| Formula | Symmetry | Theory | Result |
|---|---|---|---|
| CaZrAs (calcium zirconium arsenide) | I4/mmm, no. 139 | DFT (r2SCAN) | nearest neighbours (Zr–As) 2.93 Å; nearest neighbours (Ca–As) 3.04 Å |
| PrCuS2 (praseodymium copper sulfide) | P2_1/c, no. 14 | DFT (r2SCAN) | nearest neighbours (Cu–S) 2.33 Å; nearest neighbours (Pr–S) 2.85 Å |
| Rh5PdZn6 | Cmmm | DFT (r2SCAN) | nearest neighbours (Rh–Zn) 2.57 Å; nearest neighbours (Pd–Zn) 2.60 Å |
| AgTiPS5 | P-1 | r2SCAN+rVV10 | nearest neighbours (P–S) 1.97 Å; nearest neighbours (Ti–S) 2.34 Å; nearest neighbours (Ag–S) 2.42 Å |
| C24H18N4O6PdS2 | P-1, no. 2 | r2SCAN+rVV10 | nearest neighbours (H–C) 1.08 Å; nearest neighbours (C–O) 1.23 Å; nearest neighbours (N–C) 1.34 Å; nearest neighbours (C–C) 1.38 Å; nearest neighbours (O–S) 1.44 Å; nearest neighbours (N–Pd) 2.01 Å |
| LaCo6Si4 (lanthanum cobalt silicide) | P-6m2, no. 187 | DFT (r2SCAN) | nearest neighbours (Co–Si) 2.31 Å; nearest neighbours (La–Si) 2.97 Å |
| Fe2Ni5Zn | I4/mmm | DFT (r2SCAN) | nearest neighbours (Fe–Ni) 2.47 Å; nearest neighbours (Ni–Ni) 2.50 Å; nearest neighbours (Ni–Zn) 2.50 Å |
| BaHgSn2Br8 | P-1 | r2SCAN+rVV10 | nearest neighbours (Hg–Br) 2.52 Å; nearest neighbours (Sn–Br) 2.75 Å; nearest neighbours (Ba–Br) 3.19 Å |
| ordered K0.8Na0.2Cl | R-3m, no. 166 | r2SCAN+rVV10 | nearest neighbours (Na–Cl) 2.89 Å; nearest neighbours (K–Cl) 3.10 Å |
| Sc3Ni2In3 | P-62m | DFT (r2SCAN) | nearest neighbours (Sc–Ni) 2.74 Å; nearest neighbours (Ni–In) 2.80 Å |
| KCuP2O6 | C2/c, no. 15 | DFT (r2SCAN) | nearest neighbours (P–O) 1.48 Å; nearest neighbours (Cu–O) 1.85 Å; nearest neighbours (K–O) 2.76 Å |
| Bi2WO6 (bismuth tungsten oxide) | Cmc2_1, no. 36 | DFT (r2SCAN) | nearest neighbours (W–O) 1.79 Å; nearest neighbours (Bi–O) 2.18 Å |
| Sc-Zr-Ni compound Sc2ZrNi9 | P6_3/mmc, no. 194 | DFT (r2SCAN) | nearest neighbours (Ni–Ni) 2.37 Å; nearest neighbours (Sc–Ni) 2.72 Å; nearest neighbours (Zr–Ni) 2.75 Å |
| Hf-Mn-Ga compound Hf2Mn2Ga | P4/mbm, no. 127 | DFT (r2SCAN) | nearest neighbours (Mn–Mn) 2.52 Å; nearest neighbours (Hf–Mn) 2.67 Å; nearest neighbours (Mn–Ga) 2.68 Å |
| La-Rh-In-Sn compound La2Rh4InSn3 | P-4m2, no. 115 | DFT (r2SCAN) | nearest neighbours (Rh–Sn) 2.58 Å; nearest neighbours (Rh–In) 2.68 Å; nearest neighbours (La–Rh) 3.43 Å |
| Ca-Y-Pd-Ga compound CaYPd2Ga2 | P-3m1, no. 164 | DFT (r2SCAN) | nearest neighbours (Pd–Ga) 2.55 Å; nearest neighbours (Y–Pd) 3.04 Å; nearest neighbours (Ca–Ga) 3.21 Å |
| AlTe (aluminum telluride) | P-3m1, no. 164 | r2SCAN+rVV10 | nearest neighbours (Al–Al) 2.55 Å; nearest neighbours (Al–Te) 2.68 Å |
| spinel Yb2MgS4 | - | DFT (r2SCAN) | nearest neighbours (Mg–S) 2.47 Å; nearest neighbours (Yb–S) 2.70 Å |
| AuSnTe3 (gold tin telluride) | P-1, no. 2 | r2SCAN+rVV10 | nearest neighbours (Au–Te) 2.69 Å; nearest neighbours (Te–Te) 2.81 Å; nearest neighbours (Sn–Te) 2.98 Å |
| V-Co-Al compound V2Co9Al | P4/mmm, no. 123 | DFT (r2SCAN) | nearest neighbours (V–Co) 2.45 Å; nearest neighbours (Co–Co) 2.47 Å; nearest neighbours (Co–Al) 2.51 Å |
| C4H8AgFN8 | P-1, no. 2 | r2SCAN+rVV10 | nearest neighbours (N–H) 1.01 Å; nearest neighbours (C–N) 1.17 Å; nearest neighbours (H–F) 1.70 Å; nearest neighbours (Ag–N) 2.08 Å |
| NiS2O6 | R3, no. 146 | r2SCAN+U+rVV10 | nearest neighbours (S–O) 1.46 Å; nearest neighbours (Ni–O) 2.11 Å |
| C7H8O5 | C2/c | r2SCAN+rVV10 | nearest neighbours (C–H) 1.09 Å; nearest neighbours (C–O) 1.21 Å |
| ordered Ta0.5Nb0.5P | Imm2, no. 44 | DFT (r2SCAN) | nearest neighbours (Nb–P) 2.53 Å; nearest neighbours (Ta–P) 2.53 Å |